First-principles data

Ti3NO2 (P-3m1)
functional: r2SCAN
enthalpy of formation: -2.38 eV/atom

TaMoCN (#156), P3m1 ordering, 6% unlike pairs
functional: PBEsol
enthalpy of formation: -0.60 eV/atom

Zr$_2$NiSi$_3$ (#69)
functional: MACE-MPA-0 (machine-learned potential)
enthalpy of formation: -0.76 eV/atom

Cr$_3$BP (#63)
functional: PBEsol
enthalpy of formation: -0.27 eV/atom

beta-KrF2 (P42/mnm)
functional: rVV10
enthalpy of formation: -0.17 eV/atom
lab value: KrF2 (solid): formation enthalpy = 15.5 kJ/mol, or 0.0535 eV/atom (298 K)

SrPdSi$_2$ (#63)
functional: r2SCAN
enthalpy of formation: -0.63 eV/atom

Ta$_2$GaSe$_2$ (#166)
functional: r²SCAN+D3(BJ)
enthalpy of formation: -0.47 eV/atom

Ni$_4$AgCu (#38)
functional: PBEsol
enthalpy of formation: 0.18 eV/atom

MnFeO$_2$F$_2$ (#26)
functional: PBE+U
enthalpy of formation: -2.19 eV/atom

CaPtGa6 (P4/mmm)
functional: TPSS
remark: doubtful: it includes the strain energy of another functional's geometry
enthalpy of formation: -0.46 eV/atom

Ga$_3$Al$_5$N$_8$ (#1), P1 ordering, 58% unlike pairs
functional: LDA
remark: doubtful: it includes the strain energy of another functional's geometry
enthalpy of formation: -1.41 eV/atom

Mn$_4$RuGe (#65)
functional: MACE-MPA-0 (machine-learned potential)
enthalpy of formation: -0.09 eV/atom